crystal	space group	system	functional	remark	result
the first transition state in the aqueous cleavage of the Ge-O bond of Ge(OH)3-OSiH3 (a cluster model of SiGe's oxide) by OH⁻	-	6 further explicit waters, etchant at 1 mol/L, associative path; at this point: Ge-O forms	ωB97M-V/SMD//B3LYP-D4	-	Ge-O Wiberg bond order (bond to the leaving group) 0.66; intrinsic atomic orbital charge on the central Ge 1.72 e; intrinsic atomic orbital charge on the leaving O -1.00 e; Ge-O Wiberg bond order (forming bond) 0.21
AlIr	Pm-3m, #221	copper diffusing by the vacancy mechanism, on Al's site, paired with a vacancy of Al	PBEsol on r²SCAN geometries	the same calculation in r2SCAN missed its lab check; may not be converged with the cell's size; an upper bound	activation energy of diffusion at a fixed vacancy concentration 2.66 eV